Calculated properties

When BaLuLiTe3 (P21/m) is calculated with r2SCAN, the cell volume per atom is 33.3 Å3/atom.

We ran r2SCAN on AlHfTi2N4 (P2/m) and found that its cell volume per atom is 9.8 Å3/atom.

We ran PBEsol on orthorhombic TiRuNi3Si3 (Amm2) and found that its formation energy per atom is -0.59 eV/atom.

We ran PBEsol on CsInCuSe2 (Cmme) and found that its formation energy per atom is -0.41 eV/atom.

When Pb2HgSnSe2S2 (Pm) is calculated with PBEsol, the theoretical density is 7.803 g/cm3, the average nearest-neighbor distance ⟨d_NN⟩ is 2.789 angstrom, the a is 7.168 angstrom, the length of lattice vector b is 4.171 angstrom, the unit-cell parameter c is 20.41 angstrom and the interaxial angle β in the conventional cell is 90.07 degrees.

We ran PBEsol on tetragonal Ba2Pt3CuSn4 (P-4m2) and found that its formation energy per atom is -0.71 eV/atom.

We ran OFR2 on FeCo3B4 (Pm) (remark: doubtful: it includes the strain energy of another functional's geometry) and found that its formation energy per atom is -0.38 eV/atom.

We ran MACE-MPA-0 (machine-learned potential) on tetragonal Y2InGa2As5 (I4mm) (remark: without LO-TO splitting) and found that its maximum zone-center phonon frequency (no LO-TO splitting) is 210 cm^-1.

When rhombohedral SnIn2Se4 (R3m) (R3m-type order, 30% pairs of dissimilar atoms) is calculated with PET-MAD-S 1.6 (machine-learned potential) (remark: doubtful: it includes the strain energy of another functional's geometry), the formation energy per atom is -0.58 eV/atom.

We ran SevenNet-l3i5 (machine-learned potential) on orthorhombic CaLa2CoBi (Imma) (ε_biax = +1% in the (001) plane) and found that its E_strain is 0.989 meV/atom and its mean biaxial stress (tension positive) is 0.506 GPa.

When orthorhombic AgPbI3 (Cmcm) is calculated with r2SCAN, the cell volume per atom is 36.9 Å3/atom.

When ScBiO4 (Cmmm) (at 6 GPa) is calculated with r2SCAN, the average electron effective mass is 0.27 m_e.